{"compound": "monoclinic hafnium(IV) oxide", "space_group": "#14", "system": "Os(Hf) defect, net spin 2 μB at charge 0 and 1 μB at charge -1", "method": "DFT (r2SCAN)", "remark": "such energies were too low in their lab check", "Eem for electron capture at q = 0 (vertical, if radiative) [eV]": 0.95, "vertical photoionization energy for electron emission from charge state -1 [eV]": 2.50}
{"compound": "pair of neutral Ne and Tc atoms in vacuum", "system": "lowest electronic state found, relative to the separate atoms", "method": "scalar-relativistic LDA", "remark": "not checked against measurements", "V(r = 1.1 Å) [eV]": 43.00, "V(r = 1.2 Å) [eV]": 28.11, "V(r = 1.3 Å) [eV]": 17.85, "V(r = 1.4 Å) [eV]": 11.37, "V(r = 1.5 Å) [eV]": 7.344, "V(r = 1.6 Å) [eV]": 4.871}